Relaxed structures from a DFT study of P on Si's site next to P on Si's site in HfSiO4 (I41/amd)

They can include metastable forms, forms that only their symmetry keeps from distorting, and reference structures, such as a clean host or a free molecule. Many lattices were held, and may come from another functional. Learned potentials proposed many of the starting structures, and made any amorphous part.

A supercell with the defect (16 Hf, 64 O, 2 P and 14 Si atoms), relaxed in r2SCAN:
96
Lattice="-6.5812 -6.5812 -5.9708 -6.5812 6.5812 5.9708 -6.5812 6.5812 -5.9708" pbc="T T T"
O -13.162 0.42 -10.768
Si -13.163 1.678 -9.723
O -14.386 1.661 -8.649
O -11.939 1.656 -8.649
Hf -9.857 1.674 -8.189
O -16.45 3.718 -7.801
O -9.874 3.718 -7.798
O -9.876 -2.839 -7.715
O -9.858 -0.49 -7.727
O -13.179 3.768 -7.224
P -9.873 -1.659 -6.723
Hf -13.168 1.66 -6.743
Si -16.458 4.923 -6.719
Si -9.867 4.923 -6.714
O -11.075 1.616 -6.329
O -8.668 1.664 -6.295
O -8.714 -1.687 -5.723
O -11.057 -1.635 -5.734
O -17.655 4.921 -5.624
O -15.246 4.947 -5.642
O -11.086 4.947 -5.649
O -8.666 4.919 -5.628
Hf -6.541 -1.531 -5.363
Hf -13.158 4.98 -5.363
Si -9.882 1.628 -5.224
Hf -6.587 4.907 -5.237
O -13.161 2.87 -5.024
O -6.586 -3.716 -4.859
O -13.162 0.523 -4.782
O -6.578 2.89 -4.779
O -13.166 7.011 -4.821
O -6.58 0.46 -4.702
O -9.846 0.399 -4.165
O -9.916 2.84 -4.142
O -16.44 6.989 -4.106
O -9.885 6.997 -4.137
Hf -16.456 4.919 -3.764
Hf -9.863 -1.656 -3.702
Si -6.58 1.701 -3.686
Si -13.163 1.848 -3.685
Hf -9.871 4.92 -3.724
Si -13.163 8.22 -3.723
O -7.814 -1.612 -3.386
O -5.348 -1.607 -3.349
O -14.367 4.82 -3.301
O -11.993 4.831 -3.325
O -7.794 4.933 -3.31
O -5.343 4.936 -3.289
P -13.168 3.95 -2.72
O -14.39 8.213 -2.661
O -11.938 8.219 -2.662
O -14.413 1.507 -2.629
O -11.917 1.501 -2.629
O -7.802 1.707 -2.619
O -5.358 1.718 -2.616
Si -6.59 -1.601 -2.326
Hf -9.882 1.622 -2.225
Hf -3.283 1.579 -2.214
Si -6.58 4.947 -2.232
Hf -9.887 8.211 -2.228
O -9.862 -0.451 -1.825
O -3.299 -0.451 -1.821
O -9.88 3.704 -1.825
O -9.876 6.131 -1.838
O -6.595 -0.396 -1.217
O -13.16 3.715 -1.171
O -6.586 6.164 -1.154
O -13.153 10.295 -1.173
O -6.587 3.754 -1.133
O -13.159 6.204 -1.015
Si -9.871 4.924 -0.758
Hf -13.159 1.562 -0.711
Hf -6.587 1.693 -0.724
Hf -13.158 8.126 -0.724
O -11.081 1.608 -0.303
O -8.66 1.622 -0.309
O -4.505 1.628 -0.319
O -2.084 1.619 -0.316
O -8.67 8.207 -0.345
O -11.076 8.252 -0.316
O -11.06 4.896 0.332
O -8.656 4.95 0.326
Si -9.867 1.622 0.772
Si -3.298 1.633 0.762
Hf -6.621 5.027 0.767
Si -9.865 8.22 0.756
O -6.579 2.876 1.176
O -9.861 2.846 1.835
O -3.304 2.867 1.814
O -9.903 7.002 1.828
O -9.833 9.43 1.856
Hf -9.883 4.926 2.227
O -5.365 4.952 2.624
O -7.797 4.954 2.653
Si -6.574 4.92 3.725
O -6.572 6.112 4.836

A supercell with the defect (16 Hf, 64 O, 2 P and 14 Si atoms), relaxed in HSE06:
96
Lattice="-6.5812 -6.5812 -5.9708 -6.5812 6.5812 5.9708 -6.5812 6.5812 -5.9708" pbc="T T T"
O -13.161 0.421 -10.77
Si -13.163 1.676 -9.723
O -14.383 1.66 -8.647
O -11.942 1.655 -8.645
Hf -9.857 1.677 -8.189
O -16.453 3.722 -7.803
O -9.872 3.721 -7.799
O -9.877 -2.836 -7.715
O -9.859 -0.492 -7.728
O -13.177 3.771 -7.221
P -9.873 -1.658 -6.724
Hf -13.169 1.659 -6.74
Si -16.459 4.924 -6.72
Si -9.866 4.923 -6.714
O -11.072 1.619 -6.331
O -8.67 1.662 -6.297
O -8.715 -1.684 -5.723
O -11.053 -1.634 -5.733
O -17.652 4.92 -5.621
O -15.249 4.946 -5.642
O -11.084 4.947 -5.649
O -8.668 4.92 -5.626
Hf -6.538 -1.526 -5.366
Hf -13.157 4.978 -5.367
Si -9.881 1.629 -5.224
Hf -6.588 4.905 -5.238
O -13.162 2.867 -5.024
O -6.585 -3.723 -4.862
O -13.164 0.525 -4.783
O -6.578 2.889 -4.778
O -13.166 7.012 -4.823
O -6.579 0.463 -4.701
O -9.849 0.403 -4.161
O -9.913 2.838 -4.14
O -16.441 6.991 -4.105
O -9.885 7 -4.134
Hf -16.457 4.918 -3.767
Hf -9.862 -1.655 -3.699
Si -6.58 1.701 -3.683
Si -13.164 1.847 -3.684
Hf -9.87 4.92 -3.724
Si -13.164 8.218 -3.723
O -7.813 -1.611 -3.384
O -5.349 -1.607 -3.35
O -14.366 4.813 -3.307
O -11.997 4.822 -3.332
O -7.792 4.934 -3.311
O -5.346 4.936 -3.29
P -13.17 3.944 -2.726
O -14.388 8.211 -2.659
O -11.941 8.219 -2.661
O -14.412 1.512 -2.626
O -11.919 1.509 -2.627
O -7.8 1.705 -2.615
O -5.36 1.715 -2.612
Si -6.59 -1.602 -2.325
Hf -9.883 1.623 -2.224
Hf -3.282 1.576 -2.212
Si -6.58 4.947 -2.231
Hf -9.888 8.211 -2.229
O -9.865 -0.453 -1.827
O -3.297 -0.453 -1.824
O -9.878 3.707 -1.827
O -9.878 6.128 -1.841
O -6.593 -0.4 -1.214
O -13.16 3.718 -1.177
O -6.587 6.161 -1.151
O -13.153 10.303 -1.169
O -6.587 3.756 -1.131
O -13.155 6.21 -1.003
Si -9.871 4.925 -0.759
Hf -13.158 1.563 -0.709
Hf -6.587 1.693 -0.723
Hf -13.159 8.124 -0.723
O -11.077 1.608 -0.305
O -8.663 1.623 -0.31
O -4.502 1.628 -0.32
O -2.087 1.618 -0.317
O -11.074 8.25 -0.318
O -8.674 8.209 -0.348
O -11.058 4.898 0.334
O -8.659 4.95 0.328
Si -9.866 1.622 0.773
Si -3.298 1.633 0.763
Hf -6.624 5.027 0.768
Si -9.866 8.221 0.756
O -6.581 2.87 1.173
O -9.861 2.844 1.838
O -3.302 2.865 1.817
O -9.9 7.005 1.83
O -9.836 9.428 1.857
Hf -9.884 4.927 2.227
O -7.794 4.953 2.649
O -5.369 4.952 2.622
Si -6.574 4.922 3.725
O -6.571 6.112 4.837

A supercell with the defect (16 Hf, 64 O, 2 P and 14 Si atoms), relaxed in PBEsol:
96
Lattice="-6.5812 -6.5812 -5.9708 -6.5812 6.5812 5.9708 -6.5812 6.5812 -5.9708" pbc="T T T"
O -13.161 0.416 -10.776
Si -13.163 1.679 -9.725
O -14.388 1.663 -8.641
O -11.937 1.656 -8.64
Hf -9.858 1.674 -8.189
O -16.45 3.717 -7.81
O -9.874 3.716 -7.807
O -9.876 -2.841 -7.726
O -9.861 -0.485 -7.737
O -13.178 3.764 -7.212
P -9.874 -1.657 -6.722
Hf -13.168 1.66 -6.746
Si -16.458 4.924 -6.719
Si -9.867 4.923 -6.713
O -11.08 1.619 -6.337
O -8.666 1.664 -6.305
O -8.71 -1.688 -5.711
O -11.061 -1.633 -5.721
O -17.657 4.92 -5.614
O -15.244 4.947 -5.63
O -11.089 4.948 -5.638
O -8.663 4.92 -5.618
Hf -6.54 -1.536 -5.359
Hf -13.159 4.981 -5.354
Si -9.883 1.631 -5.224
Hf -6.586 4.905 -5.237
O -13.162 2.873 -5.024
O -6.586 -3.712 -4.869
O -13.162 0.519 -4.792
O -6.577 2.888 -4.793
O -13.167 7.013 -4.831
O -6.58 0.454 -4.713
O -9.847 0.399 -4.154
O -9.919 2.844 -4.132
O -16.441 6.988 -4.097
O -9.885 6.995 -4.128
Hf -16.454 4.919 -3.762
Hf -9.864 -1.654 -3.702
Si -6.58 1.699 -3.687
Si -13.163 1.841 -3.688
Hf -9.874 4.921 -3.723
Si -13.164 8.224 -3.723
O -7.815 -1.613 -3.395
O -5.346 -1.608 -3.357
O -14.369 4.833 -3.306
O -11.991 4.845 -3.331
O -7.798 4.93 -3.32
O -5.342 4.932 -3.3
P -13.167 3.947 -2.72
O -14.392 8.211 -2.651
O -11.936 8.22 -2.653
O -14.413 1.505 -2.621
O -11.917 1.498 -2.621
O -7.805 1.705 -2.612
O -5.356 1.716 -2.608
Si -6.59 -1.602 -2.323
Hf -9.882 1.624 -2.225
Hf -3.283 1.581 -2.213
Si -6.581 4.945 -2.233
Hf -9.886 8.212 -2.229
O -9.86 -0.447 -1.834
O -3.301 -0.449 -1.831
O -9.882 3.703 -1.834
O -9.875 6.135 -1.846
O -6.594 -0.393 -1.207
O -13.159 3.712 -1.159
O -13.152 10.289 -1.162
O -6.587 3.751 -1.123
O -6.587 6.166 -1.147
O -13.157 6.192 -1.02
Si -9.87 4.926 -0.758
Hf -13.159 1.563 -0.714
Hf -6.587 1.69 -0.726
Hf -13.159 8.116 -0.726
O -8.667 8.21 -0.355
O -11.083 1.609 -0.313
O -8.659 1.623 -0.319
O -4.507 1.629 -0.329
O -2.081 1.62 -0.325
O -11.079 8.252 -0.326
O -11.062 4.895 0.343
O -8.653 4.95 0.336
Si -9.867 1.623 0.772
Si -3.297 1.633 0.762
Hf -6.62 5.024 0.765
Si -9.864 8.221 0.756
O -6.579 2.882 1.167
O -9.86 2.849 1.845
O -3.303 2.87 1.824
O -9.902 7.001 1.838
O -9.831 9.431 1.867
Hf -9.881 4.927 2.229
O -7.799 4.953 2.644
O -5.363 4.952 2.615
Si -6.574 4.915 3.726
O -6.571 6.112 4.844

A supercell with the defect (16 Hf, 64 O, 2 P and 14 Si atoms), relaxed in RPBE:
96
Lattice="-6.5812 -6.5812 -5.9708 -6.5812 6.5812 5.9708 -6.5812 6.5812 -5.9708" pbc="T T T"
O -13.162 0.413 -10.766
Si -13.163 1.68 -9.724
O -14.392 1.662 -8.651
O -11.932 1.655 -8.65
Hf -9.858 1.673 -8.189
O -16.447 3.712 -7.799
O -9.877 3.712 -7.797
O -9.88 -2.846 -7.721
O -9.857 -0.481 -7.729
O -13.178 3.761 -7.223
P -9.874 -1.659 -6.722
Hf -13.168 1.661 -6.747
Si -16.457 4.922 -6.718
Si -9.868 4.922 -6.712
O -11.082 1.613 -6.328
O -8.662 1.668 -6.295
O -8.707 -1.696 -5.716
O -11.065 -1.633 -5.727
O -17.661 4.917 -5.624
O -15.24 4.945 -5.639
O -11.092 4.947 -5.645
O -8.66 4.917 -5.628
Hf -6.541 -1.535 -5.362
Hf -13.158 4.985 -5.355
Si -9.883 1.63 -5.225
Hf -6.587 4.904 -5.237
O -13.16 2.877 -5.019
O -6.586 -3.706 -4.856
O -13.161 0.518 -4.783
O -6.578 2.891 -4.785
O -13.166 7.01 -4.821
O -6.581 0.45 -4.707
O -9.842 0.395 -4.165
O -9.926 2.847 -4.142
O -16.442 6.984 -4.108
O -9.883 6.991 -4.139
Hf -16.453 4.919 -3.762
Hf -9.863 -1.656 -3.7
Si -6.58 1.699 -3.69
Si -13.163 1.845 -3.687
Hf -9.874 4.921 -3.722
Si -13.163 8.225 -3.724
O -7.818 -1.613 -3.385
O -5.342 -1.608 -3.348
O -14.371 4.846 -3.287
O -11.988 4.859 -3.31
O -7.802 4.93 -3.31
O -5.339 4.935 -3.29
P -13.167 3.95 -2.718
O -14.395 8.207 -2.662
O -11.932 8.216 -2.664
O -14.416 1.5 -2.634
O -11.914 1.492 -2.633
O -7.808 1.708 -2.624
O -5.352 1.719 -2.621
Si -6.59 -1.602 -2.324
Hf -9.881 1.623 -2.226
Hf -3.284 1.581 -2.215
Si -6.581 4.946 -2.233
Hf -9.886 8.211 -2.229
O -9.859 -0.444 -1.822
O -3.302 -0.446 -1.82
O -9.879 3.698 -1.824
O -9.878 6.137 -1.835
O -6.595 -0.389 -1.217
O -13.159 3.706 -1.158
O -6.586 6.17 -1.158
O -13.153 10.28 -1.175
O -6.586 3.749 -1.132
O -13.16 6.188 -1.039
Si -9.87 4.924 -0.757
Hf -13.159 1.562 -0.712
Hf -6.587 1.694 -0.726
Hf -13.159 8.112 -0.73
O -11.086 1.611 -0.304
O -8.654 1.621 -0.31
O -4.511 1.627 -0.32
O -2.077 1.624 -0.316
O -8.663 8.205 -0.345
O -11.083 8.255 -0.316
O -11.064 4.889 0.333
O -8.65 4.95 0.326
Si -9.866 1.622 0.771
Si -3.297 1.633 0.762
Hf -6.62 5.03 0.768
Si -9.865 8.22 0.755
O -6.578 2.888 1.178
O -9.856 2.852 1.835
O -3.307 2.872 1.815
O -9.907 6.996 1.827
O -9.826 9.434 1.856
Hf -9.882 4.925 2.229
O -5.36 4.953 2.627
O -7.803 4.954 2.655
Si -6.574 4.912 3.728
O -6.571 6.112 4.836
